Computed values

crystal & space group & system & method & result \\
\hline
YSc₂Al₉H₈ & Cm, No. 8 & spin-paired calculation & r2SCAN & calculated band gap Eg 0.00 eV \\
δ-GaSe & - & - & DD-r2SCANH with spin-orbit coupling & DD-r2SCANH minimum direct gap minus fundamental gap 0.00 eV \\
LaY₃BiTe₃ & Pm3̄m, No. 221 & - & r2SCAN & spectral width of the hyperbolic region 0.00 eV; metric chroma (C*) 8; lightness index L* 55; color coordinate a* -1; b* -8; smallest principal plasma frequency ħω_p 4.59 eV \\
CuHgTeBr & Pmma, No. 51 & - & an independent-particle absorption spectrum (r2SCAN, shifted to HSE06's gap) & calculated absorption onset offset E_onset − Eg 0.27 eV; Δn at 589 nm 0.664; refractive index n (λ = 589 nm) 2.98 \\
TaFe2Ru9Ga2Al4 & C2/m & - & r2SCAN & ΔEf -0.51 eV/atom \\
PbTaO3F & P21/c & - & HSE06 & calculated band gap Eg 4.70 eV \\
PrBO₃ & P1̄, No. 2 & - & HSE06 & V/N 12.8 Å3/atom \\
NaLi₂In₃Se₃S₃ & I2₁2₁2₁, No. 24 & - & HSE06 & HSE06 minimum same-k energy spacing from the lowest conduction band to the next near the conduction band minimum (up to 5 eV) 0.71 eV; HSE06 limited electron DOS mass 0.28 m0 \\
W2B3 & R-3m & (10-14) surface & r2SCAN+rVV10 & surface energy σ 3.47 J m-2 \\
LiMg₂SbP & P3m1, No. 156 & - & rev-vdW-DF2 & V/N 22.7 Å3/atom \\
Ba₄O₃ & R3̄m, No. 166 & - & anisotropic Eliashberg theory in r2SCAN & superconducting transition temperature from anisotropic Eliashberg theory in r2SCAN, including any correction for spin-orbit coupling 0.1 K \\
K5Li2Sr2Te3 & P-3m1 & - & r2SCAN+rVV10 & density 2.20 g/cc; decomposition energy (negative if stable) 70 meV atom⁻¹; cohesive energy 2.53 eV/atom; D(EF) 0.37 per eV per atom \\